Calculated properties

compound	system	method	remark	result
a free-standing (001) film of 6 cation layers cut from polar orthorhombic (Pca21) Hf0.5Zr0.5O2	polar axis c, Hf and Zr in alternate planes, 1×2 cell, with 2 × (OH⁻ added on the positive face and H⁺ added on the negative face), doped with 1 Be for Hf and 1 O vacancy per 53 Å² cell, dopants in the outermost cation layer at the polarization's positive face	r²SCAN on r²SCAN+rVV10 geometries	not checked against measurements; includes a lasting rearrangement of the host	E_sol(Be) per Be, wurtzite BeO absorbed, monoclinic HfO2 expelled 0.727 eV per Be
m-ZrO2 (-111) slab in vacuum (P21/c, 6 cation layers)	no surface passivation, Be incorporated on Zr sites of the second cation layer from the top, 1 per 44 Å² cell along with 1 oxygen vacancy	PBEsol on r²SCAN+rVV10 geometries	not checked against measurements; includes a lasting rearrangement of the host; includes a move of the O vacancy to the surface	E_sol(Be) per Be, wurtzite BeO absorbed, monoclinic ZrO2 expelled 2.280 eV per Be; doping-induced shift of the dopant-side vacuum level relative to the far-side vacuum level -0.23 eV